- orthorhombic MgCuO2 in No. 67: PBEsol density of states within about 0.4 eV of the Fermi level 0.281 states/eV per atom
- orthorhombic Hf$_{3}$Co$_{4}$Ge$_{4}$ in Immm: PBEsol density of states within about 0.4 eV of the Fermi level 0.685 states/eV per atom, shear modulus (Hill average) 96.37 GPa, Young's modulus (Hill average) 246.7 GPa, Poisson's ratio (Hill average) 0.280, longitudinal speed of sound in a polycrystal 5.303 km/s, transverse speed of sound in a polycrystal 2.931 km/s
- cubic LuMn$_{6}$Se$_{8}$ in Fm$\bar{3}$m, ε_[111] = +2%, uniaxial: PBEsol (remark: not the ground state) density of states within about 0.4 eV of the Fermi level 0.893 states/eV per atom, spin polarisation near the Fermi level -63.71 %, largest spin moment on one atom 3.928 μB, energy relative to the unstrained cell 0.701 meV/atom, uniaxial stress, positive in tension 0.457 GPa
- monoclinic La$_{2}$PdPtAl$_{2}$N$_{2}$ in P2$_{1}$/m, fixed La$_{2}$PdPtGa$_{2}$N$_{2}$ cell: PBEsol density of states within about 0.4 eV of the Fermi level 0.352 states/eV per atom
- monoclinic Ta$_{2}$Nb$_{2}$Cr$_{6}$CoNi in P2/m: r2SCAN density of states within about 0.4 eV of the Fermi level 1.206 states/eV per atom
- tetragonal ThMn$_{2}$Si$_{2}$ in I4/mmm, ↑↑↓ spin order: HSEsol density of states within about 0.4 eV of the Fermi level 0.342 states/eV per atom, spin polarisation near the Fermi level 5.02 %, largest spin moment on one atom 2.437 μB [experimental value: ThMn2Si2 (tetragonal, I4/mmm): ordered moment 1.75 μB (for Mn)]
- CaAuIn in Pnma, at 1 GPa: r2SCAN density of states within about 0.4 eV of the Fermi level 0.415 states/eV per atom
- In2TiN3 in Cmmm: r2SCAN density of states within about 0.4 eV of the Fermi level 0.336 states/eV per atom
- Sc6Co3AsP2 in C2, at 10 GPa: r2SCAN density of states within about 0.4 eV of the Fermi level 0.606 states/eV per atom
- hexagonal Sr$_{5}$Ga$_{5}$Sn in P$\bar{6}$m2: r2SCAN density of states within about 0.4 eV of the Fermi level 0.332 states/eV per atom
- hexagonal LaRh$_{6}$Ge$_{4}$ in P$\bar{6}$m2: PBEsol density of states within about 0.4 eV of the Fermi level 0.412 states/eV per atom
- cubic LaAu$_{3}$O$_{4}$ in Pm$\bar{3}$n: PBEsol density of states within about 0.4 eV of the Fermi level 0.308 states/eV per atom
- Au2GeSe3 in P31m: PBEsol density of states within about 0.4 eV of the Fermi level 0.520 states/eV per atom, energy relative to the Cc structure 122.5 meV/atom
- trigonal CrMoP$_{2}$ in P$\bar{3}$m1: PBEsol density of states within about 0.4 eV of the Fermi level 0.541 states/eV per atom, energy relative to the P-6m2 order with 12% unlike pairs -2.165 meV/atom
- triclinic ScICl in P1, -0.75% equibiaxial strain in (001): LDA (remark: doubtful: the average over energy may be far from the value at the Fermi level itself, and can even change the other way) density of states within about 0.4 eV of the Fermi level 0.704 states/eV per atom
- orthorhombic Co$_{2}$Ni$_{3}$Cu$_{2}$Al$_{7}$ in Amm2, -3% equibiaxial strain in (010): LDA (VWN) density of states within about 0.4 eV of the Fermi level 0.370 states/eV per atom